ZrTiC [Imma] was studied in r²SCAN, where its B0 equals 137 GPa. Within r²SCAN, CoAl2O4 [Fd-3m] is found to have a B0 of 212 GPa. TiV2O7 [Pa-3] was studied in r2SCAN+U, where its B0 equals 68 GPa. Rb2ZrTe3 [P2_1/c] was studied in r2SCAN+rVV10, where its B0 equals 16 GPa. Mo2SbS2 [P2_1/m] was studied in r²SCAN, where its B0 equals 86 GPa. lutetium metaphosphate [Cc] was studied in r2SCAN+rVV10, where its B0 equals 40 GPa. Within r2SCAN+U, MnAs2O4 [P4_2/mbc] is found to have a B0 of 56 GPa. molybdenum(III) oxide [R-3c] was studied in r2SCAN+U, where its B0 equals 196 GPa.